First-principles data

compound & symmetry & case & functional & remark & result \\
\hline
4H-carborundum & - & vanadium-on-Si substitution, at the k site of Si, total magnetic moment 0 μ_B for q = +1 and 1 μ_B for q = 0 & HISS & such values missed their lab check & vertical photoluminescence energy for electron capture at charge +1 2.27 eV; E$_{abs}$ for electron photoemission to the conduction band from q = 0 (vertical) 3.07 eV; vertical emission energy for radiative hole capture at charge state 0 0.61 eV; vertical photoionization energy for hole emission from charge state +1 1.41 eV \\
fluorosilicate glass (SiOF) with 7% F (modelled as Si36F8O68) & - & one Xe atom & transition-state theory on rev-vdW-DF2 on r²SCAN+rVV10 geometries & not checked against measurements; the glass is a bond-switching model; uncertain by an order of magnitude or more; a real film may be far more permeable & log10 P (P in mol m⁻¹ s⁻¹ Pa⁻¹, dilute gas, 25 °C, median of 5 cells) -39.8; log10 P (P in mol m⁻¹ s⁻¹ Pa⁻¹, dilute gas, 200 °C, median of 5 cells) -30.4; log10 P (P in mol m⁻¹ s⁻¹ Pa⁻¹, dilute gas, 400 °C, median of 5 cells) -25.6; log10 P (P in mol m⁻¹ s⁻¹ Pa⁻¹, dilute gas, 900 °C, median of 5 cells) -20.8 \\
3-hexyne adsorbed on bare Ru(0001) & - & coverage 0.99 × 10¹⁴ cm⁻², molecular state & r²SCAN+rVV10 & - & net Bader charge of the adsorbate -0.62 e; work function shift upon adsorption -0.99 eV \\
β-gallia & C2/m & pair made of a missing O atom and a F-on-O substitution, most stable configuration of each charge state & hybrid DFT (HSE06) & not checked against measurements & P$_{min}$ (q = +1, E$_F$ at VBM), lowest principal value of the elastic dipole tensor P$_{ij}$ (P > 0 for expansion) -9.0 eV; intermediate principal component of the defect elastic dipole in charge state +1, Fermi energy at the valence-band maximum, positive for a defect that expands the host -0.4 eV; maximum eigenvalue of the elastic dipole tensor P$_{ij}$ for q = +1 and E$_F$ = E$_{VBM}$ (positive = expansive) 2.4 eV \\
a-InGaZnO (In:Ga:Zn = 2:1:3) & - & Zn atom (bonded to 4 O at 1.91 to 2.03 Å), defect-free, melt-quenched sample 1 & r²SCAN with semicore states & such values missed their lab check; a learned potential made the glass & electric quadrupole interaction constant C_Q(⁶⁷Zn) 24.7 MHz \\
*AlH(CH3)2 + *RhCl(PF3)2 → *AlH(CH3)2Cl + *Rh(PF3)2 on the mixed Al/Rh-terminated RhAl(110) surface & - & - & rev-vdW-DF2 & this method missed its lab check; a bond is so stretched that an adsorbate may be little more than its pieces; the barrier may be far too high, as the path may not begin at the reactant's lowest pose; only an estimate, as no saddle converged & activation energy E$_a$ (reference: reactants adsorbed separately) 1.50 eV \\
Ga-Zn-O in the amorphous phase (Ga:Zn at. ratio 2:1) & - & Ga atom (bonded to 4 O; to 5 O without the defect; 2.34 Å from the defect) at an O vacancy holding two H (charge +2; as one H on metal and a hydroxyl; the missing O was bonded to 3 Ga; nearest metals Ga at 1.6 Å, Ga at 2.0 Å, Ga at 2.3 Å, Zn at 3.1 Å and Ga at 3.2 Å) & DFT (r2SCAN) & such values missed their lab check; a learned potential made the glass & ⁷¹Ga C_Q -19.3 MHz; quadrupolar asymmetry 0.72 \\
aqueous cleavage of the Si-Si bond of SiH3-SiH3 (a cluster model of silicon) by F⁻ with NH4⁺ & - & extra explicit H2O: 3, etchant: 1 mol/L, preassociated, mechanism: associative & r²SCAN-D4/SMD//B3LYP-D4 & this method missed its lab check & ΔG of the product complex vs. separated reactants (25 °C) -28.9 kJ/mol \\
CCH2CHC adsorbed on Ir(211) & - & - & RPBE//rev-vdW-DF2 & the same calculation in rev-vdW-DF2 missed its lab check & reaction energy of formation from gaseous CH$_4$ and gaseous H$_2$ 4.63 eV \\
pentamolybdenum trisilicide & I4/mcm & exchange of a host Si atom with a neighboring Si vacancy, atom moving 3.79 Å from the Si(8h) to the Si(4a) position, Δr = (-0.17, -0.33, 0.25) in units of the cell vectors & LAK + a wind-force scattering model & the same calculation in r2SCAN missed its lab check; its sign is often wrong in transition metals & electromigration wind-force coefficient K, Z*$_{wind}$ × ρ, with j parallel to the jump vector (negative = force in the direction of electron flow) 114 μΩ cm \\
cobalt disilicide & - & [11-2]-oriented open step edge on the (111) face, unreconstructed fluorite lattice, single-height step modelled by a stepped (153) surface, terraces 5.6 Å across capped by a whole Si-Co-Si triple layer, third most favourable edge in PBEsol with chemical potentials halfway between their limits, 4-coordinate Co as the most undercoordinated atom, 1 Si atom missing per repeat compared with the bulk and terraces & r²SCAN+rVV10 on rescaled PBEsol geometries & such dipoles came out smaller than the few measured ones & step dipole per period along the edge (positive values lower the work function) 0.827 D \\
the reaction Al(Cp)* → Al* + (Cp)* on Al/Co-terminated CoAl(110) & - & - & r²SCAN+rVV10//rev-vdW-DF2 & the same calculation in rev-vdW-DF2 missed its lab check; the slab's lower magnetic state isn't used & forward activation barrier from the adsorbed reactant 1.10 eV; transition-state energy relative to the gas-phase reactant -2.40 eV \\
entrance-channel complex of the gas-phase Ru(CO)$_4$ + H$_2$O → RuH(OH)(CO)$_4$ oxidative addition & - & spin multiplicity 1 & PW6B95-D3(BJ)//ωB97X-D3(BJ) & not checked against measurements & ΔH_298 with respect to the isolated reactants -17.9 kJ/mol \\
anion dissociation (ZnH(NiPr$_2$)⁻ → Zn(NiPr$_2$) + H⁻, gas phase) & - & - & ωB97M-V//ωB97X-D3(BJ) & not checked against measurements; the ion is at best metastable & dissociation energy at 0 K 2.40 eV \\
pair of neutral Ca and W atoms in vacuum & - & best candidate found for the electronic ground state & scalar-relativistic r²SCAN & - & energy gap between the two lowest electronic configurations found at 1.6 Å 0.69 eV; energy gap between the two lowest electronic configurations found at 1.8 Å 0.33 eV; energy gap between the two lowest electronic configurations found at 2 Å 0.25 eV; energy gap between the two lowest electronic configurations found at 2.2 Å 0.41 eV; energy gap between the two lowest electronic configurations found at 2.4 Å 0.08 eV; energy gap between the two lowest electronic configurations found at 2.6 Å 0.51 eV \\
clean (110) facet of Mo & - & reaction C7H5O* + H2 → benzaldehyde + H* at a full inhibitor layer of benzaldehyde (bound by benzaldehyde → C7H5O* + ½ H2; 2.0 per nm²), slab cell with a surface area of 1.54 nm² & RPBE//r²SCAN+rVV10 & r2SCAN+rVV10 missed its lab check on layers' densities and losses & reaction energy with the products still adsorbed, referenced to the separated reactants -0.64 eV; E(separated products) − E(separated reactants) 0.52 eV; by-product desorption energy 1.17 eV \\